Formula; Symmetry; Case; Functional; Remark; Result
FeRh2Ge (iron rhodium germanide); I4/mmm; (100) facet, 7.9 Å film; DFT-PBEsol; -; surface energy σ 2.10 J/m²
Hf4GeSi(101) slab; P4/mcc; 10.2 Å film; DFT-HSE06; -; electronic DOS in a window of about ±0.2 eV centered on the Fermi energy 0.379 states/eV per atom
ZnAlNO(100) slab; Pca21; 13.7 Å film; LDA+U; -; ionization potential (IP) 5.83 eV
Ti3VAl2N2; P3m1; -; DFT-HSE06; -; electronic DOS in a window of about ±0.2 eV centered on the Fermi energy 0.400 states/eV per atom
HfSb2 (hafnium antimonide); P4/nmm; -; optB88-vdW; -; electronic DOS in a window of about ±0.4 eV centered on the Fermi energy 0.347 states/eV per atom
Al6C3N2; R-3m; F substituting for N, 1 in 8; PBE0-1/3; -; "theoretical largest energy gap near the Fermi level 1.988 eV; theoretical HOMO-LUMO gap 1.988 eV"
TlHfS2Cl; P21/m; -; DFT-r2SCAN; -; formation enthalpy -1.57 eV atom⁻¹
V-Cr compound VCr3; Cmcm; -; DFT-PBEsol; -; "electronic DOS in a window of about ±0.2 eV centered on the Fermi energy 0.547 states/eV per atom; Hill-averaged shear modulus GH 109.8 GPa; E_Hill 289.0 GPa; νH 0.316; longitudinal sound velocity vl (polycrystalline) 7.392 km/s; transverse elastic wave velocity in the polycrystal 3.837 km/s"
La3Cu4Al4; I-42m; Au substituting for Cu, 1 in 12; PET-OMat-S (machine-learned potential); -; substitution energy -1.03 eV
Cu8P; I4/mmm; -; DFT-PBEsol; -; bulk modulus B0 166 GPa
Hg2ZnCd3S2Se4; P1; -; DFT-HSE06; -; average volume per atom 26.9 Å3/atom
spinel MgSc2Se4; -; neutral native magnesium interstitial (Mg_i), 28-atom cell; DFT-PBEsol; doubtful: the moment doesn't fit the electron count, so bands are partly filled on this k-mesh; "net μ_spin per cell 0.528 Bohr magnetons; maximum atom-resolved spin moment 0.070 Bohr magnetons"